Crystal & Case & Method & Remark & Theoretical band centre of the majority-spin Sn s impurity band in the band gap above the VBM [eV] & Theoretical bottom of the majority-spin Sn s level in the gap above the valence band edge [eV] & Theoretical highest energy of the majority-spin Sn s-like gap state above the top of the valence band [eV] & Occupation of the in-gap Sn s level in the majority-spin channel [%] & Fraction of the majority-spin Sn s in-gap state localized on Sn [%] \\
\hline
AlN:Sn (P63mc, [Sn] = 3.0×10²¹ cm⁻³, 6.25% of Al sites) & periodically repeated neutral dopants, lattice constants fixed at the undoped r2SCAN values, no SOC & LAK on r2SCAN geometries & not checked against measurements & 3.88 & 3.28 & 4.15 & 100 & 32 \\